Calculations on a tetragonal MnNiCu2(100) slab in I4/mmm, tetragonal (3.5 Å film) with HSE12s yield a density of electronic states g(E) within roughly 0.2 eV on either side of the Fermi level of 0.270 states/eV per atom, a spin polarization around the Fermi energy of -8.28 % and a largest on-site spin moment of 4.413 μB.
With DFT (PBEsol), we obtain for a tetragonal VPt7(100) slab in I4/mmm, tetragonal (9.7 Å film) a density of electronic states g(E) within roughly 0.2 eV on either side of the Fermi level of 1.139 states/eV per atom, a spin polarization around the Fermi energy of 18.34 % and a largest on-site spin moment of 0.985 μB.